rhombohedral Sr₂BiScO₆ (space group R3̄) by DFT (r2SCAN) => crystallographic density D_x 6.30 g/cm³, energy relative to the most stable decomposition products 7 meV/atom, crystal binding energy relative to isolated atoms 5.36 eV per atom
tetragonal PbI₂ (space group I4₁/amd) by DFT (r2SCAN) => optical permittivity ε_opt 6.81; vs experiment: PbI2 (2H, P-3m1): electronic permittivity = 6.1 (in the basal plane)